DFT results

Crystal & System & Method & Remark & Free-surface segregation energy in WSi$_2$, antisite on the WSi$_2$ fracture surface, referenced to a bulk substitutional site (negative if bound) [eV] \\
\hline
W substituting for Si at the coincidence interface of tetragonal WSi2(110) with Ti-terminated TiN(111) & one antisite atom per 0.71 nm², matched at 4:9 surface cells, rotated by 0.2°, TiN strained by 1.2% and 0.4% & r²SCAN & not checked against measurements; an idealized interface, with no sites tried inside the TiN; the conductor would break within itself first & -3.50 \\